monoclinic Cd3Ir2Sr2Zn [Pm] by DFT-r2SCAN → ΔEf -0.2 eV atom⁻¹
orthorhombic AlAsGa4P4 [Imm2] by GFN1-xTB (tight binding) → modulus of rigidity (Hill average) 37.03 GPa, VRH Young's modulus 93.70 GPa, Poisson's ratio (Hill) 0.265, empirical-model Hv 5.591 GPa, speed of sound (longitudinal, polycrystalline) 5.576 km/s, transverse sound velocity vt of the polycrystalline aggregate 3.152 km/s
Mg3ZnO4 [P-6m2], +1.5% biaxial strain in the (0001) plane by DFT (LDA) → volume 11 A^3/atom
monoclinic CdMgSSe [Cm] by DFT-r2SCAN → lowest zone-centre optic mode frequency (negative when imaginary) 38.45 cm⁻¹, mean electronic dielectric constant ε∞ 4.852, static refractive index n(0) averaged over directions 2.203